First-principles data

* LuLiS2 (space group P-3m1): r2SCAN+rVV10 calculated least direct gap 3.05 eV
* CuLa2CsSe6 (space group C2/c): r2SCAN+rVV10 density 5.33 g/cm³, energy above competing phases 17 meV/atom, cohesive energy 4.46 eV/atom
* double perovskite WCoBa2O6: HSE06 formation energy -2.52 eV/atom
* MoB (space group Pnma): r2SCAN magnetic moment 0.00 μB/atom
* YMn4Ni2Ge2 (space group I4/mmm): r2SCAN+rVV10 magnetic moment 1.87 μB/atom
* Ag2NaKO4 (space group Pmmn): r2SCAN shear modulus 13 GPa, Young's modulus 34 GPa
* PdFeF5 (space group C2): r2SCAN+U density 4.74 g/cm³, energy above competing phases 43 meV/atom
* W3NbS8 (space group Pmm2): r2SCAN+rVV10 density 6.78 g/cm³, energy above competing phases 12 meV/atom, cohesive energy 5.70 eV/atom, states at Fermi level 0.21 per eV per atom
* Ni3RbO6 (space group Cmcm): r2SCAN+rVV10 density 4.37 g/cm³, energy above competing phases -20 meV/atom, cohesive energy 4.49 eV/atom
* ZnHg2SrO4 (space group I4/mcm): r2SCAN volume 16.3 Å³/atom
* Ag2Cs3Cl5 (space group P-4m2): r2SCAN+rVV10 density 4.28 g/cm³, energy above competing phases 36 meV/atom, cohesive energy 3.17 eV/atom
* Mg2Li5Ge (space group P4/mmm): HSE06 formation energy -0.18 eV/atom
* SiOS (space group R-3): r2SCAN formation energy -1.82 eV/atom
* CsRbCl2 (space group R-3m): PBE volume 40.8 Å³/atom
* Sn2AgSbSe4 (space group Cmmm): HSEsol magnetic moment 0.00 μB/atom
* Li2BeC2O6 (space group R3): r2SCAN calculated band gap 3.09 eV
* CsCoCl3 (space group P63/mmc), double counting: following, kelvin: 600: PBEsol+DMFT at 600 K, paramagnetic gap of the paramagnet by DMFT 3.9 eV, paramagnet's largest lasting local moment along one axis by DMFT 2.9 μB, largest instantaneous local moment along one axis by DMFT 2.89 μB
* Ca3Al2As4 (space group C2/c): r2SCAN+rVV10 density 3.66 g/cm³, energy above competing phases 5 meV/atom, cohesive energy 4.08 eV/atom [observed: density 3.71 g/cm³ (X-ray density, X-ray diffraction)]
* PbOHI (space group C2/m): r2SCAN formation energy -1.05 eV/atom
* Ni5ZnGe2 (space group Pmm2): r2SCAN magnetic moment 0.00 μB/atom
* CrMn3S4 (space group Pmn21): r2SCAN magnetic moment 0.12 μB/atom
* CsTaCl6 (space group F-43m): r2SCAN formation energy -1.85 eV/atom [observed: CsTaCl6 (phase not stated): formation enthalpy -1410 kJ/mol (single crystal, 298 K)]
* La2Ca4SiTe5 (space group P-3m1): r2SCAN+rVV10 volume 32.2 Å³/atom
* MnSiF6 (space group R-3): r2SCAN volume 11.9 Å³/atom
* FeCuSr2O3S (space group P4/nmm): r2SCAN density 5.26 g/cm³, energy above competing phases -5 meV/atom, cohesive energy 5.07 eV/atom
* ScLiS2 (space group Cm): r2SCAN density 2.69 g/cm³, energy above competing phases 26 meV/atom, cohesive energy 4.88 eV/atom
* Mo4RbO12 (space group C2/m): r2SCAN+rVV10 formation energy -2.17 eV/atom
* TiBaLi2O4 (space group Ama2): r2SCAN electronic permittivity by r2SCAN 3.47
* Mn4Ni4PtSn (space group R-3m): r2SCAN formation energy -0.33 eV/atom
* V4Cs2O11 (space group C2/m), spin-unpolarized: r2SCAN+U calculated band gap 2.88 eV
* PdK2F4 (space group I4/mmm): r2SCAN magnetic moment 0.00 μB/atom
* Ba3NiS5 (space group I4/mcm): r2SCAN density 4.37 g/cm³, energy above competing phases 139 meV/atom, cohesive energy 4.46 eV/atom, states at Fermi level 0.63 per eV per atom